Ti3Co2Ni2Zn in Cm by r²SCAN → net moment 0.49 μB per atom
tetragonal Mn₂CrSi(110) surface in P4/mmm, film 3.9 angstroms in thickness by r²SCAN (remark: doubtful) → net moment 0.79 μB per atom